Simulation summary

With HSE06, we obtain for tetragonal La12Zn3Al (#123) a formation energy of -0.11 eV per atom. With PET-OMat-S (machine-learned potential), we obtain for V15Fe (Cmmm) a lowest optical phonon at the zone centre (negative if imaginary) of 96.63 cm⁻¹. Calculations on cubic NiAg7 (#225) with MACE-MPA-0 (machine-learned potential) yield a shear modulus (Hill average) of 31.36 GPa, a Young's modulus (Hill average) of 84.37 GPa, an elastic constant C11 of 113.0 GPa, an elastic constant C12 of 79.85 GPa, an elastic constant C44 of 47.95 GPa and a highest zone-centre vibration of the computed cell of 172.2 cm⁻¹. Calculations on ZrTaSTe3 (P3m1) (-1.5% biaxial strain in the (0001) plane) with r2SCAN+D3(BJ) yield a strain normal to the (0001) plane of 1.032 %. Calculations on tetragonal SiO2 (#141) (+1% uniaxial strain along [100]) with r2SCAN yield a lattice constant c of 41.96 Å, a density of 1.662 g/cm³, a mean distance to the nearest neighbour of 1.612 Å, a shortest distance from O to its first shell of neighbours of 1.605 Å, a longest distance from O to its first shell of neighbours of 1.624 Å and a mean transverse strain of -0.299 %. As measured, unstrained SiO2 (phase not stated) has a density of 2.65 g/cm³ (crystalline). With HSE06, we obtain for CaWO4 (R-3m) (on the lattice of CaUO4) a calculated band gap of 2.46 eV. Calculations on MgAgAlSe3 (Cc) with PBEsol (remark: doubtful: it relaxed to a cell whose proportions differ from the given one's by over 8%) yield a hole mass (harmonic mean over directions) of 0.543 m_e and an energy relative to the Cm order with 71% unlike pairs of -8.485 meV/atom. With DSH, we obtain for monoclinic C6Cl4O2 (#14) (+1.5% biaxial strain in the (001) plane, other dimensions held) a calculated band gap of 4.49 eV. With MACE-MPA-0 (machine-learned potential), we obtain for hexagonal RuAl3 (#194) (+1% biaxial strain in the (11-20) plane) an energy relative to the unstrained cell of 2.407 meV/atom and a mean in-plane stress, positive in tension of 2.452 GPa. With PBEsol, we obtain for purple plague (AuAl2) a density of states within about 0.2 eV of the Fermi level of 0.304 states/eV per atom, a mean Fermi velocity of 10.93 10⁵ m/s, a shear modulus (Hill average) of 41.84 GPa, a Young's modulus (Hill average) of 112.0 GPa, an elastic constant C11 of 154.8 GPa and an elastic constant C12 of 96.00 GPa. With r2SCAN+D3(BJ), we obtain for GaAlSe3 (Cmc21) (-1.2% biaxial strain in the (010) plane) a lattice constant a of 3.734 Å, a lattice constant b of 19.61 Å, a lattice constant c of 6.104 Å, a density of 4.959 g/cm³, a mean distance to the nearest neighbour of 2.397 Å and a shortest distance from Al to its first shell of neighbours of 2.488 Å. Calculations on monoclinic In2Sb2Se3Te3 (#10) with HSE06+D3(BJ) yield a calculated band gap of 0.00 eV.